| crystal | system | theory | remark | result |
|---|---|---|---|---|
| a 2-atom Al cluster on bare RuO2(110) | lowest form found, unreacted with the surface | PBEsol | the same calculation in r2SCAN+rVV10 missed its lab check; rests on an intact structure that is metastable against reacting with the surface; the slab's magnetism may be an artefact | cluster binding energy per atom vs. separated adatoms on the surface (positive = bound) 0.55 eV; energy to remove one atom from the cluster as an isolated adatom 1.10 eV; formation energy per metal atom (reference: bulk metal) -1.30 eV; E<sub>bind</sub> per atom, free-atom reference (positive = stable) 5.11 eV |
| Pt5/Rh(111) | lowest-energy geometry found, no chemical reaction with the support | PBEsol | the same calculation in r2SCAN+rVV10 missed its lab check; a larger cell may hold a lower, longer shape | cluster binding energy per atom vs. separated adatoms on the surface (positive = bound) 0.61 eV; energy to remove one atom from the cluster as an isolated adatom 1.10 eV; formation energy per metal atom (reference: bulk metal) 0.57 eV; ΔE of fission into supported clusters of size 3 and 2 1.22 eV |
| Zn4/Cu(100) | lowest-energy geometry found, no chemical reaction with the support | r2SCAN+rVV10 | this method missed its lab check; a larger cell may hold a lower, longer shape | cluster binding energy per atom vs. separated adatoms on the surface (positive = bound) 0.12 eV; energy to remove one atom from the cluster as an isolated adatom 0.14 eV; formation energy per metal atom (reference: bulk metal) -0.15 eV; E<sub>bind</sub> per atom, free-atom reference (positive = stable) 1.84 eV; ΔE of fission into supported clusters of size 2 and 2 0.15 eV |
| a 3-atom Cu cluster on bare monoclinic WO3(001) | lowest form found, unreacted with the surface | r2SCAN+rVV10 | this method missed its lab check | cluster binding energy per atom vs. separated adatoms on the surface (positive = bound) -0.36 eV; energy to remove one atom from the cluster as an isolated adatom -0.31 eV; formation energy per metal atom (reference: bulk metal) 1.00 eV; E<sub>bind</sub> per atom, free-atom reference (positive = stable) 3.14 eV |
| adsorbed magnesium cluster of 5 atoms on clean monoclinic HfO<sub>2</sub>(-111) | lowest-energy geometry found, no chemical reaction with the support | r2SCAN+rVV10 | this method missed its lab check; rests on an intact structure that is metastable against reacting with the surface | cluster binding energy per atom vs. separated adatoms on the surface (positive = bound) 0.29 eV; energy to remove one atom from the cluster as an isolated adatom 0.41 eV |
| 5-atom Mn cluster on the bare TiC(100) surface | lowest-energy geometry found, no chemical reaction with the support | RPBE | the same calculation in r2SCAN+rVV10 missed its lab check | cluster binding energy per atom vs. separated adatoms on the surface (positive = bound) 0.93 eV; energy to remove one atom from the cluster as an isolated adatom 1.20 eV; E<sub>bind</sub> per atom, free-atom reference (positive = stable) 2.46 eV; ΔE of fission into supported clusters of size 3 and 2 1.75 eV |
| Ru_3/α-cristobalite SiO<sub>2</sub>(101), Cl coverage 4.9 per nm² | lowest-energy geometry found, no chemical reaction with the support | r2SCAN+rVV10 | this method missed its lab check; may include a change of the surface itself; rests on an intact structure that is metastable against reacting with the surface | cluster binding energy per atom vs. separated adatoms on the surface (positive = bound) 1.64 eV; energy to remove one atom from the cluster as an isolated adatom 3.16 eV |
| a 4-atom Sn cluster on θ-TaN(0001), with a full layer of NH in the places of the next N | lowest form found, unreacted with the surface | PBEsol | the same calculation in r2SCAN+rVV10 missed its lab check; an idealized termination | cluster binding energy per atom vs. separated adatoms on the surface (positive = bound) -0.13 eV; energy to remove one atom from the cluster as an isolated adatom 0.72 eV; ΔE of fission into supported clusters of size 2 and 2 1.18 eV |